Simulation summary

r²SCAN+rVV10 predicts that C5H7Cl2N5 [Pnma] has a first-neighbor distance r(H–N) of 1.02 Å, a first-neighbor distance r(C–H) of 1.08 Å, a first-neighbor distance r(C–N) of 1.31 Å and a first-neighbor distance r(H–Cl) of 1.99 Å.
r²SCAN predicts that Zr4Y3 [#176] has a first-neighbor distance r(Zr–Zr) of 3.20 Å and a first-neighbor distance r(Y–Zr) of 3.24 Å.
r²SCAN predicts that Al2La3Ba [#26] has a ρλ along the worst axis of 47.6 ×10⁻¹⁶ Ω m².
r²SCAN+rVV10 gives BiCu3O2(SeO3)2Br [Pmmn] a V/N of 14.7 A^3/atom.
r²SCAN+U predicts that Cr2FeBiO8 [#12] has a V/N of 10.8 A^3/atom.
r²SCAN+rVV10 predicts that Co(BrO4)2·6H2O [#164] has a Bader partial charge averaged over Co sites of 1.49 e, a Bader partial charge averaged over H sites of 0.63 e, a Bader partial charge averaged over Br sites of 2.81 e and a Bader partial charge averaged over O sites of -1.05 e.
r²SCAN predicts that MnMo3V4 [#123] (remark: metallic, and in good metals electrons carry most of the heat) has a ratio of bulk modulus to shear modulus of 2.29, a longitudinal wave velocity of 5.91 km s⁻¹, a shear wave velocity of 3.11 km s⁻¹, an average acoustic velocity of 3.47 km s⁻¹, a θ_Debye of 428 K and a lower limit of lattice thermal conductivity of 1.2 W/mK.
r²SCAN predicts that Zn11NiY [#12] has a L* of 81, an a* of 2, a CIELAB b* (+ yellow, − blue) of -2 and a CIELAB chroma C* of 3.
r²SCAN+rVV10 gives URb2Po3 [#12] a formation energy of -0.96 eV atom⁻¹.
r²SCAN predicts that AlGa2ScS6 [#15] has a first-neighbor distance r(Ga–S) of 2.25 Å, a first-neighbor distance r(Al–S) of 2.37 Å and a first-neighbor distance r(Sc–S) of 2.51 Å.
r²SCAN+rVV10 predicts that BaTiSe3 [P63/mmc] has an ωp of 1.32 eV, an rms electron group velocity at EF of 2.77 ×10⁵ m/s, a product of resistivity and mean free path of 87.0 ×10⁻¹⁶ Ω m², an ωp,min of 1.02 eV, a ħω_p (max) of 1.79 eV and a ρ0λ along the best axis of 52.0 ×10⁻¹⁶ Ω m².
HSE06 gives CoFeO(BO3) warwickite [Pnma] a maximum magnitude of the atomic-sphere moment μ(Fe) of 4.04 μ_B, a maximum magnitude of the atomic-sphere moment μ(Co) of 2.59 μ_B and a maximum magnitude of the atomic-sphere moment μ(O) of 0.32 μ_B.
r²SCAN gives Tl8Pb [I4/mmm] a width of the hyperbolic region of 0.00 eV and a ⟨ε2^inter⟩ (800–2500 nm) of 32.
r²SCAN+U gives Mn2SrBa4O9 [#150] a ratio of bulk modulus to shear modulus of 1.97, a longitudinal wave velocity of 5.14 km s⁻¹, a shear wave velocity of 2.83 km s⁻¹, an average acoustic velocity of 3.15 km s⁻¹, a θ_Debye of 376 K and a lower limit of lattice thermal conductivity of 0.96 W/mK.
r²SCAN predicts that CsHoSe2O8 [#147] has a 5p-projected electron count per Cs site in the occupied bands of 6.0, a barycentre of the filled part of the Cs 5p band referenced to the valence band edge Ev of -5.12 eV, a 5d-projected electron count per Ho site in the occupied bands of 1.2, a barycentre of the filled part of the Ho 5d band referenced to the valence band edge Ev of -3.09 eV, a 4p-projected electron count per Se site in the occupied bands of 1.4 and a barycentre of the filled part of the Se 4p band referenced to the valence band edge Ev of -5.01 eV.
r²SCAN gives InZnPd6 [#123] a formation energy of -0.38 eV atom⁻¹.